Calculated properties

Calculations on In8PoS7Se4 [P1] (widely separated impurity pair) with DD-r2SCANH yield a calculated max. energy gap near E_F of 2.946 eV and a calculated HOMO-LUMO gap of 2.946 eV.
Calculations on a Cu substitutional on vanadium (Cu_V) (7-fold site) in V5Se4 [I4/m] (1-in-15 replacement) with hybrid DFT (HSE06) yield an electronic density of states near the Fermi level (within about 0.4 eV) of 0.397 states/eV per atom.
With DFT-PBEsol, we obtain for ordered Cu2ZrTe0.5S2.5 [Cm] a volume of 19 Å³ per atom.
With DFT-PBEsol, we obtain for the YScZnIn (110) surface [F-43m] (7.5 Å thin film) a surface energy γ of 1.2 J m-2.
With DFT-PBEsol, we obtain for the ordered ZnS0.2Te0.8 (100) surface [Imm2] (8.4 Å thin film) a calculated E_gap of 1.9 eV.
Calculations on AgIn2PSe2 [I-4m2] with DFT (LDA) yield a calculated E_gap of 0.0 eV.
Calculations on TiZrCN [P4mm] with DFT (r2SCAN) yield a cell length a of 3.180 angstrom and a c of 8.975 angstrom.
Calculations on ordered Sc3Mg0.5Zn0.5O [Fm-3m] with DFT-PBEsol yield a polycrystalline longitudinal sound velocity of 7.156 km s⁻¹, a transverse elastic wave velocity in the polycrystal of 4.372 km s⁻¹ and a θ_D from elastic constants of 561.6 K.
Calculations on the Cs2SnHg2Te4 (010) surface [C2/m] (9.4 Å thin film) with sX-LDA yield a CBM depth below vacuum of 3.1 eV.
Calculations on the CaMgAuAl (110) surface [C2/m] (8.1 Å thin film) with DFT (r2SCAN) yield a vacuum work function of 4.0 eV.
With N12, we obtain for the ordered Zr0.5Ti0.5NiGe (11-20) surface [R3m] (8.1 Å thin film) a CBM depth below vacuum of 3.4 eV.
Calculations on a neutral Rh antisite on the Ge site (Rh_Ge) in La2Rh3Ge [R-3m] (24-atom cell, μ_i = μ_i(pure element)) with DFT (r2SCAN) yield a defect formation enthalpy ΔH_f of 0.9 eV.
Calculations on an O substitutional on C (O_C) in Ta2Mo2CN [P-3m1] (1-in-4 replacement) with DFT (r2SCAN) yield an electronic density of states near the Fermi level (within about 0.4 eV) of 0.593 states/eV per atom.
Calculations on a neutral Se vacancy (V_Se) (site 2 of 3) in WSe6ICl6 [P-1] (28-atom cell, μ_i = μ_i(pure element)) with PET-OMat-S (machine-learned potential) (remark: doubtful: it includes the strain energy of another functional's geometry) yield a defect formation enthalpy ΔH_f of 0.2 eV.
With DFT (r2SCAN), we obtain for Nb2S [C2/m] a calculated E_gap of 0.0 eV.
With hybrid DFT (HSE06), we obtain for the Sc4RuCu2Ga (10-10) surface [R-3m] (3.9 Å thin film) a vacuum work function of 3.0 eV.
With DFT (LDA), we obtain for a (001) thin film of Co2Pt (film thickness ~11 Å) an electronic density of states near the Fermi level (within about 0.2 eV) of 1.455 states/eV per atom and a maximum local spin moment of 1.810 μ_B.
Calculations on Ba2Y2Bi2S [I4/mmm] with DFT-PBEsol yield a lowest zone-center optical phonon frequency (negative if imaginary) of 46.46 cm-1.
With DFT-PBEsol, we obtain for a neutral N vacancy in Ca3TlN [Pm-3m] (40-atom cell, from the pure elements) (remark: doubtful) a defect formation enthalpy ΔH_f of 1.4 eV.
With HISS, we obtain for PbFCl-type TbOCl a calculated max. energy gap near E_F of 3.583 eV, a calculated HOMO-LUMO gap of 0.000 eV and a maximum local spin moment of 5.891 μ_B.
With rMS-RPBEl, we obtain for a (001) thin film of Zr3NbBi (approximately 11 Å thick, indexed in the unit cell of the ordered structure) a vacuum work function of 4.0 eV.
Calculations on W2CoPt [I4/mmm] with HSE03+SOC yield a calculated E_gap of 0.0 eV.
With MS1, we obtain for a Hg substitutional on Ga (Hg_Ga) (9-fold site) in SrPt6Ga4 [P-6m2] (1-in-12 replacement) (remark: doubtful: it includes the strain energy of another functional's geometry) an energy of substitution of 2.9 eV.
Calculations on a Hg substitutional on Ag (Hg_Ag) (site 1 of 2) in Ag3F8 [P21/c] (16.7% Hg-doped) with N12 yield an electronic density of states near the Fermi level (within about 0.4 eV) of 0.306 states/eV per atom.